{"compound": "zinc-blende Ge0.5Si0.5", "method": "HSE06", "V/N [Å^3/atom]": 21}
{"compound": "MgCoIrS4 (magnesium cobalt iridium sulfide)", "space_group": "#74", "method": "HSE06", "computed Eg (direct) [eV]": 1.57, "computed fundamental gap including spin–orbit effects [eV]": 1.50}
{"compound": "Y2CF2", "space_group": "#186", "system": "temperature: 300, mass of: Y, mass: 175.0", "method": "Boltzmann equation in r²SCAN, with Y's mass set to 175", "share of κ_lat due to interband phonon tunnelling at 300 K (r2SCAN, Boltzmann equation, mass substitution on one element) [%]": 4.23, "four-phonon contribution to the total scattering rate of heat-carrying phonons at 300 K with one element's mass modified (BTE, r2SCAN) [%]": 8.1, "κ-weighted median phonon MFP at 300 K with mass substitution on one element (Boltzmann transport, r2SCAN meta-GGA) [nm]": 14.1, "κL along a at 300 K (BTE, r2SCAN, one element's mass modified) [W/m·K]": 6.78, "b-direction κph at 300 K from the Peierls–Boltzmann equation at the r²SCAN level, with one element assigned a different atomic mass [W/m·K]": 6.78, "κL along c at 300 K (r2SCAN BTE, mass of one atomic species changed) [W/m·K]": 1.86}
{"compound": "PrOs4B4 (praseodymium osmium boride)", "space_group": "#86", "method": "r2SCAN", "remark": "4f levels left out", "computed bandgap energy [eV]": 0.0}
{"compound": "Ga7GeAs3S4", "space_group": "#6", "system": "wavelength: 530, thickness: 600, diameter: 10, bias: 0.5, gap: HSE06, bands: semilocal", "method": "a photodiode's simulation (drift-diffusion, with HSE06's gap and AMSET on r²SCAN's bands)", "photodiode 3 dB bandwidth [GHz]": 58.27, "quantum efficiency at a wavelength of 530 nm [%]": 92, "bandwidth-efficiency product (BEP) [GHz]": 53.49, "photocurrent density at saturation [A/cm²]": 9295.8}
{"compound": "Fe5AlSi4 (iron aluminum silicide)", "space_group": "#123", "method": "r2SCAN", "electron–phonon coupling constant times mean square phonon energy [meV²]": 113, "r2SCAN logarithmically averaged phonon energy ħω_log, with the spin-orbit coupling correction if any [meV]": 30.8}
{"compound": "NbZrCN", "space_group": "#123", "method": "r2SCAN", "ΔHf [eV atom⁻¹]": -1.3}
{"compound": "Dy6TeO12", "space_group": "R-3", "method": "r2SCAN", "bulk modulus B [GPa]": 160}